First-principles data

[PET-OMat-S (machine-learned potential)] Ni3AlC (Pm-3m): formation enthalpy = -0.19 eV atom⁻¹
[PET-OMat-S (machine-learned potential)] Al4PN2Sb (Pmm2): formation enthalpy = -0.56 eV atom⁻¹
[AM05] Ni2W3 (Immm): formation enthalpy = 0.14 eV atom⁻¹
[PBEsol] BiSc2GaN4 (C2/m): formation enthalpy = -0.74 eV atom⁻¹
[PET-OMAD-S (machine-learned potential)] Na2ZrWS4 (P-6m2): formation enthalpy = -1.11 eV atom⁻¹
[PBE] WSiC2 (P3m1) (remark: doubtful: it includes the strain energy of another functional's geometry): formation enthalpy = 0.19 eV atom⁻¹
[BLYP] Li2AgH3 (C2/m): formation enthalpy = -0.23 eV atom⁻¹
[PBEsol] ordered In0.5Ga0.5N (P3m1): formation enthalpy = -0.22 eV atom⁻¹
[PBE] BaYbPI (R3m): formation enthalpy = -1.46 eV atom⁻¹
[BLYP] TiTaNbN3 (P3m1) (remark: doubtful: it includes the strain energy of another functional's geometry): formation enthalpy = -1.32 eV atom⁻¹
[WC] Cd2ZnSeTe2 (Imm2) (remark: doubtful: it includes the strain energy of another functional's geometry): formation enthalpy = -0.43 eV atom⁻¹
[r2SCAN] CsRbAgInBr6 (F-43m) (remark: doubtful: it includes the strain energy of another functional's geometry): formation enthalpy = -1.45 eV atom⁻¹
[PBEsol] Pb2ZrNbO6 (I4mm): formation enthalpy = -2.31 eV atom⁻¹
[PET-OMat-S (machine-learned potential)] Pd2AuAg (C2/m): formation enthalpy = -0.09 eV atom⁻¹
[MACE-MPA-0 (machine-learned potential)] Cs4InVP4 (I222): formation enthalpy = -0.39 eV atom⁻¹
[PBE] aluminium niobate (P2_1): formation enthalpy = -2.74 eV atom⁻¹